First-principles data

- Na2TiTeO6 in Fm-3m: r2SCAN+rVV10 heat of formation -2.14 eV/atom
- In12PdY4 in #229: r²SCAN heat of formation -0.53 eV/atom
- RhYSi2 in #63: r²SCAN heat of formation -0.99 eV/atom
- CuNaH3 in #139: r²SCAN heat of formation -0.08 eV/atom
- PdLi2 in #164, no spin: r²SCAN heat of formation -0.35 eV/atom
- BeLiF3 in #148: r2SCAN+rVV10 heat of formation -3.35 eV/atom [observed: BeLiF3 (phase not stated): formation enthalpy -1632.6 kJ/mol]
- AlCs2BS4 in #59: r2SCAN+rVV10 heat of formation -1.26 eV/atom
- perovskite CoKF3 in #221: r2SCAN+U heat of formation -2.69 eV/atom